{"compound": "tetragonal La4 Mg1 Y3", "space_group": "No. 123", "method": "r²SCAN", "bare intraband plasma frequency ħω_p [eV]": 2.74, "lowest unscreened intraband plasma energy over electric-field directions [eV]": 1.28, "position of the lowest plasmon resonance [eV]": 10.42, "plasmonic quality factor −ε_1/ε_2 at 633 nm": 0.30, "solar-weighted absorptance of an optically thick sample [%]": 39, "visible light transmittance of a 10 nm film [%]": 24}
{"compound": "tetragonal In5 La2 Mg1", "space_group": "No. 139", "method": "r²SCAN", "bare intraband plasma frequency ħω_p [eV]": 4.68, "lowest unscreened intraband plasma energy over electric-field directions [eV]": 4.56, "position of the lowest plasmon resonance [eV]": 11.77, "plasmonic quality factor −ε_1/ε_2 at 633 nm": 0.83, "solar-weighted absorptance of an optically thick sample [%]": 31, "visible light transmittance of a 10 nm film [%]": 23}